- InGa2BAs4 (11-20) surface (space group No. 160), 7.8 Å slab: SevenNet-l3i5 (machine-learned potential) surface energy 0.2 J m-2
- Hf2Ti3Nb3C4 (space group No. 156), point defect P_C (site 3 of 4), on 1 of 16 sublattice sites: DFT (r2SCAN) DOS within ~0.4 eV of EF 0.629 states/eV per atom